Mn$_4$BiHoCa$_2$O$_{12}$ (space group Pm) (double counting: fixed, bands: pbesol, kelvin: 600) was studied in PBEsol+DMFT at 600 K with a fixed double counting, where its change in resistivity ρ on lowering the assumed scattering rate from Γ to Γ/10 equals 8 %, its paramagnetic PF (DMFT, 600 K) equals 0.5 μW/(cm K²) and its electronic contribution to the thermal conductivity of the paramagnetic phase at 600 K (DMFT) equals 2.7 W m-1 K-1.
Mn$_3$As (space group Cmcm) was studied in r2SCAN+DMFT at 600 K with a fixed double counting, where its change in resistivity ρ on lowering the assumed scattering rate from Γ to Γ/10 equals 0.00 %, its paramagnetic PF (DMFT, 600 K) equals 0.2 μW/(cm K²) and its electronic contribution to the thermal conductivity of the paramagnetic phase at 600 K (DMFT) equals 6.6 W m-1 K-1.
Ga$_2$Co$_3$Gd (space group P6/mmm) was studied in r2SCAN+DMFT at 600 K with a fixed double counting, where its change in resistivity ρ on lowering the assumed scattering rate from Γ to Γ/10 equals 64 %.
Within r2SCAN+DMFT at 600 K, Ti$_4$CrN$_5$ (space group I4/m) (double counting: following, bands: r2scan, kelvin: 600) is found to have a change in resistivity ρ on lowering the assumed scattering rate from Γ to Γ/10 of 66 %.
Within r2SCAN+DMFT at 600 K with a fixed double counting, Th6Mn23-type Fe$_{23}$Lu$_6$ is found to have a change in resistivity ρ on lowering the assumed scattering rate from Γ to Γ/10 of 3 %, a paramagnetic PF (DMFT, 600 K) of 1.3 μW/(cm K²) and an electronic contribution to the thermal conductivity of the paramagnetic phase at 600 K (DMFT) of 11.4 W m-1 K-1.
HfFeAl (space group Amm2) was studied in r2SCAN+DMFT at 600 K with a fixed double counting, where its change in resistivity ρ on lowering the assumed scattering rate from Γ to Γ/10 equals 19 % and its electronic contribution to the thermal conductivity of the paramagnetic phase at 600 K (DMFT) equals 11.5 W m-1 K-1.
Within r2SCAN+DMFT at 600 K with a fixed double counting, CoFe$_5$ (space group P4/mmm) is found to have a change in resistivity ρ on lowering the assumed scattering rate from Γ to Γ/10 of 11 %, a paramagnetic PF (DMFT, 600 K) of 0.0 μW/(cm K²) and an electronic contribution to the thermal conductivity of the paramagnetic phase at 600 K (DMFT) of 20.4 W m-1 K-1.
FeMnGe (space group P$\bar{3}$m1) (j: 0.98, double counting: fixed, bands: r2scan, kelvin: 600) was studied in r2SCAN+DMFT at 600 K with J = 0.98 eV and a fixed double counting, where its change in resistivity ρ on lowering the assumed scattering rate from Γ to Γ/10 equals 3 %, its paramagnetic PF (DMFT, 600 K) equals 1.5 μW/(cm K²) and its electronic contribution to the thermal conductivity of the paramagnetic phase at 600 K (DMFT) equals 7.9 W m-1 K-1.